Computed values

Q: What does r2SCAN give for orthorhombic La$_3$Rh$_2$Zn$_2$Si$_4$ (Immm)?
A: The average QTAIM charge of La is 1.56 e, the average QTAIM charge of Rh is -1.26 e, the average QTAIM charge of Zn is 0.01 e and the average QTAIM charge of Si is -0.54 e.

Task: estimate the r2SCAN result for hexagonal BaRh$_2$Zn$_3$ (P6/mmm).
Answer: average QTAIM charge of Ba 1.23 e, average QTAIM charge of Rh -0.75 e and average QTAIM charge of Zn 0.09 e

Task: estimate the r2SCAN result for Y2Ni3PtP4 (P-4m2).
Answer: average QTAIM charge of Y 1.79 e, average QTAIM charge of Ni -0.08 e, average QTAIM charge of Pt -0.77 e and average QTAIM charge of P -0.64 e

Q: What does r2SCAN give for orthorhombic ZnPt$_2$AuO$_6$ (Cmmm)?
A: The average QTAIM charge of Zn is 1.37 e, the average QTAIM charge of Pt is 1.50 e, the average QTAIM charge of Au is 1.11 e and the average QTAIM charge of O is -0.91 e.

Q: What does r2SCAN give for orthorhombic ZrNiAl$_2$ (Pnma)?
A: The average QTAIM charge of Zr is 1.34 e, the average QTAIM charge of Ni is -3.13 e and the average QTAIM charge of Al is 0.89 e.

Q: What does r2SCAN give for monoclinic K$_5$AmO$_5$ (C2/m)?
A: The average QTAIM charge of K is 0.81 e, the average QTAIM charge of Am is 2.34 e and the average QTAIM charge of O is -1.27 e.

Task: estimate the r2SCAN result for triclinic Ag$_2$NiGeS$_4$ (P1).
Answer: average QTAIM charge of Ag 0.45 e, average QTAIM charge of Ni 0.81 e, average QTAIM charge of Ge 1.39 e and average QTAIM charge of S -0.78 e

Q: What does r2SCAN give for orthorhombic Mn$_2$Al$_5$Ge$_5$ (Cmcm)?
A: The average QTAIM charge of Mn is 0.16 e, the average QTAIM charge of Al is 1.45 e and the average QTAIM charge of Ge is -1.52 e.

Task: estimate the r2SCAN result for monoclinic ScRh$_3$Sb$_2$ (C2/m).
Answer: average QTAIM charge of Sc 1.62 e, average QTAIM charge of Rh -0.65 e and average QTAIM charge of Sb 0.17 e

Q: What does r2SCAN give for tetragonal Pd$_{12}$In$_3$Sn (P4/mmm)?
A: The average QTAIM charge of Pd is -0.29 e, the average QTAIM charge of In is 0.85 e and the average QTAIM charge of Sn is 0.89 e.

Task: estimate the r2SCAN+rVV10 result for tetragonal LiCdAsS$_4$ (I$\bar{4}$).
Answer: average QTAIM charge of Li 0.88 e, average QTAIM charge of Cd 0.96 e, average QTAIM charge of As 1.22 e and average QTAIM charge of S -0.77 e

Q: What does r2SCAN give for monoclinic Na$_4$Li$_5$(BO$_3$)$_3$ (C2/c)?
A: The average QTAIM charge of Na is 0.88 e, the average QTAIM charge of Li is 0.89 e, the average QTAIM charge of B is 2.39 e and the average QTAIM charge of O is -1.68 e.

Task: estimate the r2SCAN result for K2PdO3 (P63/mcm).
Answer: average QTAIM charge of K 0.83 e, average QTAIM charge of Pd 1.38 e and average QTAIM charge of O -1.02 e

Task: estimate the r2SCAN result for Sc6BiP2Se3 (C2/m).
Answer: average QTAIM charge of Sc 1.63 e, average QTAIM charge of Bi -1.47 e, average QTAIM charge of P -1.98 e and average QTAIM charge of Se -1.45 e

Q: What does r2SCAN give for ScRhIr2B2 (Cmmm)?
A: The average QTAIM charge of Sc is 1.59 e, the average QTAIM charge of Rh is -0.40 e, the average QTAIM charge of Ir is -0.67 e and the average QTAIM charge of B is 0.08 e.

Q: What does r2SCAN+U give for triclinic Sr$_3$LaMn$_2$W$_2$O$_{12}$ (P1)?
A: The average QTAIM charge of Sr is 1.63 e, the average QTAIM charge of La is 2.16 e, the average QTAIM charge of Mn is 1.55 e, the average QTAIM charge of W is 2.99 e and the average QTAIM charge of O is -1.34 e.

Q: What does r2SCAN give for trigonal SrCaMg$_2$Sn$_2$ (P3m1)?
A: The average QTAIM charge of Sr is 1.31 e, the average QTAIM charge of Ca is 1.34 e, the average QTAIM charge of Mg is 1.35 e and the average QTAIM charge of Sn is -2.67 e.

Q: What does r2SCAN+rVV10 give for OsBr5Cl (P-1)?
A: The average QTAIM charge of Os is 1.17 e, the average QTAIM charge of Br is -0.16 e and the average QTAIM charge of Cl is -0.38 e.

Q: What does r2SCAN+U give for triclinic Li$_2$Cr$_5$(PO$_4$)$_4$ (P$\bar{1}$)?
A: The average QTAIM charge of Li is 0.91 e, the average QTAIM charge of Cr is 1.53 e, the average QTAIM charge of P is 3.88 e and the average QTAIM charge of O is -1.56 e.

Task: estimate the r2SCAN+U result for orthorhombic NiPtO$_4$ (Cmmm).
Answer: average QTAIM charge of Ni 1.48 e, average QTAIM charge of Pt 1.96 e and average QTAIM charge of O -0.86 e

Q: What does r2SCAN+rVV10 give for rhombohedral La$_6$SeCl$_8$ (R$\bar{3}$)?
A: The average QTAIM charge of La is 1.49 e, the average QTAIM charge of Se is -1.65 e and the average QTAIM charge of Cl is -0.91 e.

Task: estimate the r2SCAN+rVV10 result for tetragonal Al$_2$Te$_5$ (I4/m).
Answer: average QTAIM charge of Al 1.96 e and average QTAIM charge of Te -0.79 e

Task: estimate the r2SCAN result for orthorhombic Sc$_6$IrCu$_5$ (Cmmm).
Answer: average QTAIM charge of Sc 1.52 e, average QTAIM charge of Ir -2.35 e and average QTAIM charge of Cu -1.35 e

Task: estimate the r2SCAN+U result for Cu2CmO4 (I41/a).
Answer: average QTAIM charge of Cu 1.17 e, mean net Bader charge per curium atom 2.17 e and average QTAIM charge of O -1.13 e

Q: What does r2SCAN give for BaZn2Si2O7 (Cmcm)?
A: The average QTAIM charge of Ba is 1.69 e, the average QTAIM charge of Zn is 1.36 e, the average QTAIM charge of Si is 3.31 e and the average QTAIM charge of O is -1.58 e.

Q: What does r2SCAN+U give for rhombohedral Cs$_2$MnZr$_3$O$_8$ (R3m)?
A: The average QTAIM charge of Cs is 0.87 e, the average QTAIM charge of Mn is 1.50 e, the average QTAIM charge of Zr is 2.62 e and the average QTAIM charge of O is -1.39 e.

Task: estimate the r2SCAN+U result for SrNiRuO6 (C2).
Answer: average QTAIM charge of Sr 1.71 e, average QTAIM charge of Ni 1.57 e, average QTAIM charge of Ru 2.26 e and average QTAIM charge of O -0.92 e

Q: What does r2SCAN give for PdIn3Sn (C2/m)?
A: The average QTAIM charge of Pd is -0.89 e, the average QTAIM charge of In is 0.26 e and the average QTAIM charge of Sn is 0.12 e.

Q: What does r2SCAN give for tetragonal MgAg$_4$Zn$_4$ (I4/mmm)?
A: The average QTAIM charge of Mg is 1.59 e, the average QTAIM charge of Ag is -0.46 e and the average QTAIM charge of Zn is 0.07 e.

Task: estimate the r2SCAN result for Li2SnN2 (P-3m1).
Answer: average QTAIM charge of Li 0.86 e, average QTAIM charge of Sn 2.05 e and average QTAIM charge of N -1.89 e

Task: estimate the r2SCAN result for monoclinic Cu$_2$Ag$_8$In (C2/m).
Answer: average QTAIM charge of Cu 0.11 e, average QTAIM charge of Ag -0.09 e and average QTAIM charge of In 0.47 e

Q: What does r2SCAN+rVV10 give for monoclinic Na$_2$CdUSe$_4$ (P2/m)?
A: The average QTAIM charge of Na is 0.86 e, the average QTAIM charge of Cd is 0.90 e, the average QTAIM charge of U is 2.00 e and the average QTAIM charge of Se is -1.15 e.